According to r²SCAN, Ce3Al (space group P63/mmc) has a density of states N(E) averaged over approximately EF ± 0.2 eV of 2.057 states/eV per atom, a near-EF spin polarization of 43.13 % and a largest atomic spin magnetic moment of 0.772 μB.